Computed values

HSE06-D3(BJ)//r2SCAN+rVV10 gives the reaction Si-H* + Si(nPr)(OMe)3 → Si-Si(nPr)(OMe)2* + MeOH (ligand exchange on a hydrogen-ended surface) on H-passivated Si(100)-(2×1), each dimer atom bonded to one H (periodic surface cell, 1.18 nm²) (remark: not checked against measurements) a ΔE‡ (from the adsorbed state) of 1.77 eV, an energy of the transition state above the separated reactants of 1.14 eV, an Eb,rev referenced to the adsorbed products of 1.15 eV and an overall reaction barrier, maximum energy rise from any state to a subsequent state, including product desorption of 1.77 eV.
ωB97M-V//r2SCAN+rVV10 predicts that the reaction C2H2N3* + H* → triazole at a full inhibitor layer of 1,2,4-triazole (bound by triazole + OH* → C2H2N3* + H2O; 3.4 per nm²) on non-crystalline SiO2 with 4.1 surface OH groups per square nanometer (simulation cell cross-section 1.45 nm²) (remark: r2SCAN+rVV10 missed its lab check on layers' densities and losses; a lower path may exist; one patch of a glass that a learned potential made; the products lie above the transition state; the slab has a lower form) has a ΔE‡ of 1.09 eV.
HSE06-D3(BJ)//r2SCAN+rVV10 gives the reaction O-H* + Si(OEt)4 → O-Si(OEt)3* + EtOH (first ligand exchange) on hydroxylated α-Al2O3(0001), with 15.3 bridging OH per nm² (1.37 nm² cell) (remark: r2SCAN+rVV10 missed its lab check on barriers; a lower path may exist; the saddle covers only part of the step) a ΔE‡ (from the adsorbed state) of 0.94 eV, an energy of the transition state above the separated reactants of -0.23 eV, an Eb,rev referenced to the adsorbed products of 1.45 eV and an overall reaction barrier, maximum energy rise from any state to a subsequent state, including product desorption of 0.94 eV.
HSE06-D3(BJ)//r2SCAN+rVV10 with a ωB97M-V cluster correction gives the etch step (*N)2(*NH)HfF + HF(g) + H2O(g) → (*N)2HfF2···*NH2 + H2O(g) (HF adding across the Hf-N back bond (to *NH), with H2O as the proton's relay; Hf in place of the reacting Si atom; the site also has a dative bond to *NH) on β-Si3N4(0001) (NH2: 6.0 nm⁻², NH: 6.0 nm⁻²) (supercell cross-section 1.50 nm²) (remark: r2SCAN+rVV10 missed its lab check on barriers) a barrier height ΔE‡ above the adsorbed pre-reaction complex of 0.54 eV, a ΔETS vs. isolated reactants of -0.69 eV, a reverse activation barrier with respect to the adsorbed final state of 1.39 eV and an effective barrier (largest energy rise from an earlier to a later state along the pathway, including desorption) of 0.54 eV.